| Crystal | Space group | Case | Theory | Remark | Result | measured |
|---|---|---|---|---|---|---|
| orthorhombic MgNiSiO4 | Imma | ion: O, by: vacancy, directions: 1 | r2SCAN+U (on a learned potential's structures, which DFT didn't relax again where its forces were small, with any size correction from that potential's own relaxations) | here with no correction for the supercell's size | V_O hopping barrier E_mig for the easiest percolating pathway 1.70 eV | - |
| tetragonal HfNbC2 | P4/nmm | - | DFT (r2SCAN) | - | crystallographic density D_x 10.36 g/cm^3; energy relative to competing phases 20 meV per atom; cohesive energy E_c 7.87 eV atom⁻¹; electronic density of states at the Fermi level N(E_F) 0.28 per eV per atom | - |
| trigonal Ti2InN | P-3m1 | - | DFT (r2SCAN) | - | crystallographic density D_x 6.47 g/cm^3; energy relative to competing phases 39 meV per atom; cohesive energy E_c 5.31 eV atom⁻¹; electronic density of states at the Fermi level N(E_F) 0.55 per eV per atom | Ti2InN (hexagonal, P63/mmc): density = 6.54 g/cm³ (X-ray density) |
| trigonal Cu4Te | P-3 | (0001) facet | DFT (r2SCAN) | - | surface energy 0.06 J/m² | - |
| orthorhombic Ti4PdZnGa10 | Immm | (111) facet | DFT (r2SCAN) | on (111), next to Ti | E_a(H2* dissociation, r2SCAN) 0.38 eV; r2SCAN transition-state energy for H2 dissociation -0.08 eV | - |
| orthorhombic CdBeTe2 | Pna21 | carriers: holes | HSE06 with spin-orbit coupling where it matters, at 300 K | - | valence-band DOS effective mass m_d* from HSE06 0.45 m₀ | - |
| rhombohedral K24Mg3AlI32 | R3m | - | hybrid DFT (HSE06) | - | calculated band gap 1.55 eV | - |
| triclinic Cu3O2(O2) | P-1 | (001) facet | r2SCAN+U+rVV10 | may be polar | surface energy 1.62 J/m² | - |
| orthorhombic RbCuZrTeSe2 | Cmcm | - | r2SCAN+rVV10 | - | crystallographic density D_x 5.28 g/cm^3; cohesive energy E_c 4.33 eV atom⁻¹ | - |
| tetragonal Ba4MnO6 | I4/mmm | - | hybrid DFT (HSE06) | - | calculated band gap 1.58 eV | - |
| PdTi11O24 | C222 | - | r2SCAN+U | - | crystallographic density D_x 4.08 g/cm^3; energy relative to competing phases 30 meV per atom | - |
| α-PbO2-type iridium dioxide | - | - | DFT (r2SCAN) | - | magnetic moment 0.00 μB per atom | - |
| hexagonal CsYO2 | P63/mmc | - | DD-r2SCANH with spin-orbit coupling | - | calculated band gap 5.38 eV | - |
| tetragonal zirconium diantimonide | I4/mcm | - | DFT (PBEsol) | - | K_0 98 GPa | - |
| monoclinic SiTeO4 | P21/m | - | DFT (r2SCAN) | - | formation enthalpy -1.98 eV atom⁻¹ | - |
| orthorhombic MgBePtO4 | Pnma | - | DFT (r2SCAN) | - | magnetic moment 0.00 μB per atom | - |